Simulation summary

Task: estimate the DFT-r2SCAN result for hexagonal TiCrC2 [P63/mmc] (spin polarisation off).
Answer: volume 9.1 Å^3/atom

Q: What does DFT-r2SCAN give for rhombohedral CdIn4C4H10F12 [R3m]?
A: The enthalpy of formation is -1.48 eV per atom.

Task: estimate the DD-r2SCANH with spin-orbit coupling result for BaC2 [Cmcm].
Answer: calculated energy gap 3.96 eV

Task: estimate the r2SCAN+rVV10 result for trigonal IrSbTe4 [P-3m1].
Answer: magnetic moment per atom 0.00 μB per atom

Task: estimate the DFT-r2SCAN result for triclinic Mg2BeSi3N6 [P1].
Answer: rigidity modulus 132 GPa and modulus of elasticity in tension 325 GPa

Q: What does DFT-r2SCAN give for orthorhombic Ti4Cr2Sn2Ge3 [Ibam]?
A: The enthalpy of formation is -0.38 eV per atom.

Task: estimate the DFT-r2SCAN result for orthorhombic Mn5Ga3Ge2 [Cmcm].
Answer: density 6.84 g/cm^3, decomposition energy (negative if stable) 86 meV atom⁻¹, cohesive energy 3.36 eV per atom and density of states at the Fermi level 0.63 per eV per atom

Task: estimate the DFT-r2SCAN result for ScPtAs [F-43m].
Answer: enthalpy of formation -1.25 eV per atom

Task: estimate the DFT-r2SCAN result for orthorhombic Ca3RhBi3 [Pmn21].
Answer: density 6.99 g/cm^3, decomposition energy (negative if stable) 48 meV atom⁻¹, cohesive energy 3.43 eV per atom and density of states at the Fermi level 0.31 per eV per atom

Task: estimate the r2SCAN+DMFT at 600 K with a fixed double counting, paramagnetic result for MoCrRh6 [P-6m2] (double counting: fixed, bands: r2scan, kelvin: 600).
Answer: paramagnetic DMFT band gap 0.0 eV, DMFT local moment m_loc on long timescales 1.24 μB and DMFT instantaneous local magnetic moment 2.49 μB

Task: estimate the r2SCAN+rVV10 result for the rhombohedral Na6Cd2O2(O2)3(0001) surface [R3m].
Answer: specific surface energy 0.86 J/m2

Q: What does r2SCAN+U+rVV10 give for monoclinic Sn3VO5 [P21/c]?
A: The volume is 15.4 Å^3/atom.

Q: What does r2SCAN+rVV10 give for InAlSn3N4 [P3m1]?
A: The density is 5.12 g/cm^3, the decomposition energy (negative if stable) is 91 meV atom⁻¹, the cohesive energy is 4.32 eV per atom and the density of states at the Fermi level is 0.19 per eV per atom.

Task: estimate the DFT-r2SCAN result for Cr2GeC MAX phase.
Answer: density 6.57 g/cm^3, decomposition energy (negative if stable) -10 meV atom⁻¹, cohesive energy 4.66 eV per atom and density of states at the Fermi level 0.71 per eV per atom
Measurements on Cr2GeC (P63/mmc) find a density of 6.88 g/cm³.

Q: What does r2SCAN+rVV10 give for monoclinic IrTaO5 [P2/c]?
A: The maximum magnetic moment on an individual atom is 0.29 μB, the volume magnetization μ0M is 0.00 T, the modulus of the electron spin polarization P(EF) is 0.00 % and the energy of the lowest non-ferromagnetic order relative to the ferromagnetic state is -18 meV per magnetic atom.

Q: What does DFT-r2SCAN give for tetragonal W7Ge3 [P4/nmm]?
A: The magnetic moment per atom is 0.00 μB per atom.